Calculated properties

| compound | symmetry | theory | remark | total energy with respect to the P4/mbm structure [meV atom⁻¹] |
|---|---|---|---|---|
| cubic lanthanum iron oxide | - | GGA-PBEsol | doubtful | 5.180 |
| tungsten triselenide | P-421m | LDA | doubtful: it includes the strain energy of another functional's geometry | 84.05 |